DFT results

- an S vacancy with added 2 F near the interface of amorphous HfO2 on monolayer MoS2, 1.5 Å into the monolayer MoS2 from interface 1: HISS (remark: one site in one model; one charge is only metastable; the same calculation in HSE06 missed its lab check) trap level E_t(-1/-2) measured from E_V of the MoS2 monolayer 2.23 eV, trap level E_t(-2/-3) measured from E_V of the MoS2 monolayer 2.41 eV
- Mo on Al's site near the interface of amorphous Al2O3 on monolayer MoS2, 2.0 Å into the amorphous Al2O3 from interface 1, at a site bonded to 4 O: HISS (remark: one site in one model; includes a wider rearrangement of the stack; the defect moves or rebonds away from this site; not converged with the cell's size; an unsure charge correction; the same calculation in HSE06 missed its lab check) trap level E_t(+3/+2) measured from E_V of the MoS2 monolayer 0.18 eV
- O dangling bond backed by one Si near the amorphous SiO2/monolayer MoS2 interface, depth in a-SiO2 = 0.7 Å, relative to interface 2: r²SCAN+rVV10 (remark: one site in one model; includes a wider rearrangement of the stack; the defect moves or rebonds away from this site; the same calculation in HSE06 missed its lab check) trap level E_t(+1/-1) measured from E_V of the MoS2 monolayer 0.56 eV
- an S vacancy with added F near the interface of h-BN on monolayer MoS2, 1.5 Å into the monolayer MoS2 from interface 1: HISS (remark: one site in one model; includes a wider rearrangement of the stack; the same calculation in HSE06 missed its lab check) trap level E_t(+1/0) measured from E_V of the MoS2 monolayer 1.11 eV